[G₀W₀@r²SCAN] CuV2O6 in P-1, No. 2, start: r²SCAN: G0W0 quasiparticle band gap (r2SCAN starting point) = 2.72 eV, smallest same-spin direct gap from G0W0 on top of r²SCAN = 2.80 eV, energy separation between spin-up and spin-down conduction band edges from one-shot GW on r2SCAN = 0.00 eV, exchange splitting of the valence band maximum from G₀W₀ on top of r²SCAN = 0.00 eV
[G₀W₀@r²SCAN] NiAl2O4 in Imma, start: r²SCAN: G0W0 quasiparticle band gap (r2SCAN starting point) = 5.35 eV, smallest same-spin direct gap from G0W0 on top of r²SCAN = 5.35 eV, energy separation between spin-up and spin-down conduction band edges from one-shot GW on r2SCAN = 0.00 eV, exchange splitting of the valence band maximum from G₀W₀ on top of r²SCAN = 0.00 eV [experimental value: NiAl2O4 (spinel, Fd-3m): optical gap = 3.34 eV (ceramic, 298 K, UV-Vis absorption)]
[G₀W₀@r²SCAN] Mg4VO5 in I4/m, No. 87, start: r²SCAN: G0W0 quasiparticle band gap (r2SCAN starting point) = 3.58 eV, smallest same-spin direct gap from G0W0 on top of r²SCAN = 3.58 eV, energy separation between spin-up and spin-down conduction band edges from one-shot GW on r2SCAN = 0.00 eV, exchange splitting of the valence band maximum from G₀W₀ on top of r²SCAN = 0.00 eV
[G₀W₀@r²SCAN] Sr2CuF6 in Cmce, start: r²SCAN: G0W0 quasiparticle band gap (r2SCAN starting point) = 6.66 eV, smallest same-spin direct gap from G0W0 on top of r²SCAN = 6.89 eV, energy separation between spin-up and spin-down conduction band edges from one-shot GW on r2SCAN = 1.61 eV, exchange splitting of the valence band maximum from G₀W₀ on top of r²SCAN = 0.20 eV
[G₀W₀@r²SCAN] Sc3VO6 in R-3, No. 148, start: r²SCAN: G0W0 quasiparticle band gap (r2SCAN starting point) = 2.22 eV, smallest same-spin direct gap from G0W0 on top of r²SCAN = 2.24 eV, energy separation between spin-up and spin-down conduction band edges from one-shot GW on r2SCAN = 0.94 eV, exchange splitting of the valence band maximum from G₀W₀ on top of r²SCAN = 3.31 eV
[G₀W₀@r²SCAN] GaCrO3 in R-3, No. 148, start: r²SCAN: G0W0 quasiparticle band gap (r2SCAN starting point) = 4.47 eV, smallest same-spin direct gap from G0W0 on top of r²SCAN = 4.49 eV, energy separation between spin-up and spin-down conduction band edges from one-shot GW on r2SCAN = 0.00 eV, exchange splitting of the valence band maximum from G₀W₀ on top of r²SCAN = 0.00 eV
[G₀W₀@r²SCAN] Fe2TiO5 in Cmcm, start: r²SCAN: G0W0 quasiparticle band gap (r2SCAN starting point) = 2.84 eV, smallest same-spin direct gap from G0W0 on top of r²SCAN = 2.86 eV, energy separation between spin-up and spin-down conduction band edges from one-shot GW on r2SCAN = 0.00 eV, exchange splitting of the valence band maximum from G₀W₀ on top of r²SCAN = 0.00 eV [experimental value: band gap = 2.2 eV (n-type)]